First-principles data

B2 TiOs [Pm-3m] was studied in derived from r2SCAN and from the RPA on formation and cohesion (on PBEsol's orbitals), where its ΔE_f(RPA) − ΔE_f(DFT) equals 0.09 eV per atom. Within derived from r2SCAN and from the RPA on formation and cohesion (on PBEsol's orbitals), Zn₂La [Imma] is found to have a ΔE_f(RPA) − ΔE_f(DFT) of 0.05 eV per atom.